RPBE+D3 gives In<sub>4</sub>Se<sub>3</sub>S (space group Pmn2<sub>1</sub>, no. 31) a conduction-band effective mass of 0.10 m0. r2SCAN+D3(BJ) predicts that WMoSSe<sub>3</sub> (space group Pmn2<sub>1</sub>, no. 31) (remark: doubtful) has a conduction-band effective mass of 0.56 m0. rVV10 predicts that Ge<sub>4</sub>SSe<sub>3</sub> (space group Pm, no. 6) (remark: doubtful) has a conduction-band effective mass of 0.30 m0. DFT (LDA) gives Sc2MgZnAl2O8 (space group Imm2) a conduction-band effective mass of 0.47 m0. r2SCAN+D3(BJ) gives HfCl<sub>4</sub> (space group P2/c, no. 13) a conduction-band effective mass of 2.52 m0. DFT (PBEsol) gives NaLiTaNbO6 (space group R3) a conduction-band effective mass of 1.20 m0. DFT (PBE) predicts that Mg<sub>4</sub>CdO<sub>5</sub> (space group Immm, no. 71) has a conduction-band effective mass of 0.31 m0. DFT (PBEsol) predicts that YScTaNbO<sub>8</sub> (space group P2, no. 3) has a conduction-band effective mass of 2.13 m0. DFT (PBE) predicts that a two-dimensional structure of W<sub>2</sub>SSe<sub>3</sub> (space group P2/m, no. 10) (2 layers) (remark: doubtful) has a conduction-band effective mass of 0.55 m0. PBE+D3(BJ) predicts that Sb<sub>2</sub>S<sub>3</sub> (space group R-3m, no. 166) (remark: doubtful: the gap is so narrow that the bands may be inverted) has a conduction-band effective mass of 0.17 m0. DFT (LDA) predicts that a two-dimensional structure of BiSb<sub>5</sub>Se<sub>2</sub>Te<sub>7</sub> (space group Cm, no. 8) (1 layer) has a conduction-band effective mass of 0.11 m0. DFT (PBEsol) predicts that MgZnGe2O6 (space group C2/c) has a conduction-band effective mass of 0.31 m0.